Ba₂MnScO₅ (Pnma, orthorhombic)
functional: r²SCAN+U
calculated lowest direct bandgap: 2.22 eV

Os₃Be₇B₇ (Cm, monoclinic)
functional: r2SCAN
volume per atom: 8.0 Å³/atom